Calculated properties

[GGA-PBE] Ti6Co3Al7 (Pmm2): longest distance from Al to its first shell of neighbours = 2.944 Å
[GGA-PBEsol] InOF (Fddd), +6.75% shear strain between [100] and [010]: mean distance to the nearest neighbour = 2.138 Å, shortest distance from F to its first shell of neighbours = 2.121 Å, longest distance from F to its first shell of neighbours = 2.157 Å